DFT (r2SCAN) predicts that rhombohedral Co3 Ta2 Zn2 (R-3m) has a resistivity times mean free path along worst axis of 33.3 ×10⁻¹⁶ Ω m².
DFT (r2SCAN) predicts that tetragonal B2 C2 Tb1 (P4/mbm) has a resistivity times mean free path along worst axis of 15.5 ×10⁻¹⁶ Ω m².
DFT (r2SCAN) predicts that orthorhombic As1 Ca2 Pd8 (Amm2) has a resistivity times mean free path along worst axis of 35.0 ×10⁻¹⁶ Ω m².
DFT (r2SCAN) predicts that orthorhombic Al1 B4 Mg1 (Immm) has a resistivity times mean free path along worst axis of 13.5 ×10⁻¹⁶ Ω m².
DFT (r2SCAN) predicts that Y2Ag7Al3 (P2/m) has a resistivity times mean free path along worst axis of 20.7 ×10⁻¹⁶ Ω m².
DFT (r2SCAN) predicts that monoclinic Bi1 Cu1 Pd4 (C2/m) has a resistivity times mean free path along worst axis of 17.3 ×10⁻¹⁶ Ω m².
DFT (r2SCAN) gives La4MgAgZn2 (R-3m) a resistivity times mean free path along worst axis of 20.8 ×10⁻¹⁶ Ω m².
r2SCAN+rVV10 gives La3AsS2 (Immm) a resistivity times mean free path along worst axis of 17.1 ×10⁻¹⁶ Ω m².
DFT (r2SCAN) predicts that tetragonal B1 Ba1 Ir2 P1 (I4mm) has a resistivity times mean free path along worst axis of 34.7 ×10⁻¹⁶ Ω m².
DFT (r2SCAN) predicts that hexagonal Ba3 Ga3 Sr1 (P63/mmc) has a resistivity times mean free path along worst axis of 40.1 ×10⁻¹⁶ Ω m².
DFT (r2SCAN) gives orthorhombic Ir2 Ru1 W1 (Ama2) a resistivity times mean free path along worst axis of 14.5 ×10⁻¹⁶ Ω m².
DFT (r2SCAN) predicts that tetragonal Ga3 Ni4 Sn1 Sr2 (P-4m2) has a resistivity times mean free path along worst axis of 29.2 ×10⁻¹⁶ Ω m².
DFT (r2SCAN) gives monoclinic Cr1 Li2 S3 (C2/c) a resistivity times mean free path along worst axis of 127 ×10⁻¹⁶ Ω m² and a spin polarisation of current of 83 %.
DFT (r2SCAN) predicts that La4Zn2InAl (R-3m) has a resistivity times mean free path along worst axis of 35.7 ×10⁻¹⁶ Ω m².
DFT (r2SCAN) predicts that LaMgGa2 (Pnma) has a resistivity times mean free path along worst axis of 37.0 ×10⁻¹⁶ Ω m².
DFT (r2SCAN) gives VRhPdCu (P4mm) a resistivity times mean free path along worst axis of 49.0 ×10⁻¹⁶ Ω m².